Computed values

| formula | system | theory | remark | result |
|---|---|---|---|---|
| pristine Cu(111) | reaction Ru(C6H6)(chd) → Ru(chd)* + C6H6* (Ru(C6H6)(chd) = (benzene)(1,3-cyclohexadiene)ruthenium), 0.88 nm² periodic slab, gas held at 10 Pa | transition-state theory on r2SCAN+rVV10 | this method missed its lab check on sticking probabilities; a by-product's leaving isn't counted; a structure isn't fully relaxed; crowded by its periodic images; from a constrained structure, not a true saddle; with estimated vibrations | log10 of the net rate per site in s⁻¹, ignoring competing reactions (150 °C) -10.0; log10 of the net rate per site in s⁻¹, ignoring competing reactions (250 °C) -8.2; log10 of the net rate per site in s⁻¹, ignoring competing reactions (350 °C) -6.9; log10 of the net rate per site in s⁻¹, ignoring competing reactions (450 °C) -6.1 |
| Si0.5Ge0.5(100)-(2×1), with one Cl on each dimer atom | reaction SiH3Cl → SiH3* + Cl* (opening one of the surface's Si-Ge bonds), 1.22 nm² cell, gas at 10 Pa | transition-state theory on rev-vdW-DF2//r2SCAN+rVV10 | this method missed its lab check on sticking probabilities; a lower path may exist; one random arrangement of the alloy; the product can fall back, so it assumes a further step that takes 1 s; with estimated vibrations | log10 of the net rate per site in s⁻¹, ignoring competing reactions (150 °C) -26.0; log10 of the net rate per site in s⁻¹, ignoring competing reactions (250 °C) -23.5; log10 of the net rate per site in s⁻¹, ignoring competing reactions (350 °C) -21.8; log10 of the net rate per site in s⁻¹, ignoring competing reactions (450 °C) -20.5 |
| bare W(110) | reaction Mo(PhEt)2 → C16H19Mo* + H* (by C-H scission; Mo(PhEt)2 = bis(ethylbenzene)molybdenum) at a full inhibitor layer of aniline (bound by aniline → C6H6N* + ½ H2; 2.7 per nm²), 1.48 nm² cell, gas at 10 Pa | transition-state theory on optB88-vdW//r2SCAN+rVV10 | not checked against measurements; a structure isn't fully relaxed; assumes that the H is carried off; with estimated vibrations | log10 of the net rate per site in s⁻¹, ignoring competing reactions (150 °C) -2.4; log10 of the net rate per site in s⁻¹, ignoring competing reactions (250 °C) -2.5; log10 of the net rate per site in s⁻¹, ignoring competing reactions (350 °C) -2.6 |
| Ru(0001) + (2×2)-O_hcp at θ = 1/4 | reaction [C4H9S]* + Ru(EtCp)2 → EtCp* + [C4H9S]Ru(EtCp) (Ru(EtCp)2 = bis(ethylcyclopentadienyl)ruthenium) at a full inhibitor layer of butanethiol (bound by BuSH → C4H9S* + ½ H2; 5.7 per nm²), 1.76 nm² periodic slab, gas held at 10 Pa | transition-state theory on rev-vdW-DF2//r2SCAN+rVV10 | not checked against measurements; a surface atom is drawn up, over an unknown barrier; from a constrained structure, not a true saddle; the final products' energy is unknown; with estimated vibrations | log10 of the net rate per site in s⁻¹, ignoring competing reactions (150 °C) -91.9; log10 of the net rate per site in s⁻¹, ignoring competing reactions (250 °C) -74.4; log10 of the net rate per site in s⁻¹, ignoring competing reactions (350 °C) -62.5 |
| amorphous SiO2 with 4.1 OH/nm² | reaction O-H* + Ru(tmm)(CO)3 → O-Ru(CO)3(tmm·H)* (Ru(tmm)(CO)3 = tricarbonyl(trimethylenemethane)ruthenium) at a full inhibitor layer of phenylphosphonic acid (bound by PhPO3H2 + OH* → PC6H6O3* + H2O; 3.4 per nm²), 1.45 nm² periodic slab, gas held at 10 Pa | transition-state theory on HSE06-D3(BJ)//r2SCAN+rVV10 | not checked against measurements; a surface atom is drawn up, over an unknown barrier; from a constrained structure, not a true saddle; one patch of a glass that a learned potential made; the final products' energy is unknown; the slab has a lower form; with estimated vibrations | log10 of the net rate per site in s⁻¹, ignoring competing reactions (150 °C) -54.5; log10 of the net rate per site in s⁻¹, ignoring competing reactions (250 °C) -44.4; log10 of the net rate per site in s⁻¹, ignoring competing reactions (350 °C) -37.5 |
| bare TiN(100) slab | reaction Mo(CO)6 → Mo(CO)5* + CO* at a full inhibitor layer of thiophene (bound by thiophene → C4H3S* + ½ H2; 3.9 per nm²), 1.78 nm² periodic slab, gas held at 10 Pa | transition-state theory on r2SCAN+rVV10 | not checked against measurements; from a constrained structure, not a true saddle; its electronic state is in doubt; the final products' energy is unknown; the inhibitors move aside, over an unknown barrier; with estimated vibrations | log10 of the net rate per site in s⁻¹, ignoring competing reactions (150 °C) -26.3; log10 of the net rate per site in s⁻¹, ignoring competing reactions (250 °C) -21.7; log10 of the net rate per site in s⁻¹, ignoring competing reactions (350 °C) -18.5 |
| amorphous HfO2 at an OH density of 6.7 per nm² with adsorbed Ru(chd)(CO)2*, formed by loss of CO from Ru(chd)(CO)3 | reaction Ru(chd)(CO)2* + H2 → Ru(chd)(CO)(H2)* + CO, 1.19 nm² periodic slab, gas held at 10 Pa | transition-state theory on optB88-vdW//r2SCAN+rVV10 | not checked against measurements; one patch of a glass that a learned potential made; with estimated vibrations | log10 of the net rate per site in s⁻¹, ignoring competing reactions (150 °C) -14.0; log10 of the net rate per site in s⁻¹, ignoring competing reactions (250 °C) -10.7; log10 of the net rate per site in s⁻¹, ignoring competing reactions (350 °C) -8.4; log10 of the net rate per site in s⁻¹, ignoring competing reactions (450 °C) -6.8 |